DFT results

[DD-PBE0 on HSE06 geometries] diamond-cubic Ge [Fd-3m], Fe on Ge's site, at the measured lattice, charge -2, spin 2, about D2d symmetry, nucleus: Ge with 4 Ge at 2.44 to 2.45 Å, 6.18 Å from the atom with the most spin, mean of 8 alike (remark: the isotropic part lacks core polarization): isotropic ⁷³Ge hyperfine coupling a = -2.80 MHz, axial ⁷³Ge hyperfine coupling b (A∥ = a + 2b) = -0.18 MHz